First-principles data

Formula  Space group  System  Method  Net spin moment of the cell [μB]  Largest spin moment on one atom [μB]
MgGaAlO4  Cm  neutral V_Al center (6-fold site), 28-atom simulation cell  DFT (LDA)  3  0.542